Compound & Symmetry & System & Functional & Zinc-67 nuclear quadrupole coupling constant (NQCC) [MHz] & Voronoi spin population of the atom [electrons] \\
\hline
wurtzite ZnO & P63mc & Ag on Zn's site next to interstitial Li, charge +1, spin 1/2, about Cs symmetry, nucleus: Zn with 4 O at 1.94 to 2.03 Å, 2.79 Å from the atom with the most spin & DD-PBE0 on HSE06 geometries & 11.5 & 0.009 \\